GGA-PBEsol run on orthorhombic Sr2CdBi2 (Cmc21, #36) (remark: without LO-TO splitting) finished: highest phonon wavenumber at q = 0 (without LO–TO splitting) = 146 cm⁻¹
rVV10 run on CaLuSe2 (R-3m) finished: DOS near E_F (about ±0.2 eV) = 0.370 states/eV per atom, mean Fermi velocity ⟨v_F⟩ = 6.256 10⁵ m/s
GGA-PBEsol run on hexagonal Ti6Si2P (P-62m, #189) finished: bulk modulus = 158 GPa
r²SCAN run on cubic TiPtCuAl (F-43m, #216) finished: DOS near E_F (about ±0.2 eV) = 0.365 states/eV per atom, mean Fermi velocity ⟨v_F⟩ = 2.746 10⁵ m/s, intraband plasma frequency ω_p (isotropic average) = 1.883 eV, ρ_0λ averaged over transport directions = 33.80 10⁻¹⁶ Ω m²
r²SCAN+D3(BJ)-ATM run on monoclinic Sr3CaSn2O8 (Pm, #6) finished: mean electronic dielectric constant ε_∞ = 3.679, polarization-averaged long-wavelength refractive index = 1.918
HSE run on Sc2AlIn (Fm-3m) finished: stiffness matrix element C44 = 75.48 GPa, Poisson's ratio from the Hill-averaged bulk and shear moduli = 0.317
GGA-PBEsol run on trigonal Ag2RhO2F (P-3m1, #164) (remark: doubtful: the gap is so narrow that the bands may be crossed or inverted) finished: calculated direct band gap = 0.033 eV
HSE run on monoclinic ScZrP2 (C2/m, #12) finished: DOS near E_F (about ±0.4 eV) = 0.309 states/eV per atom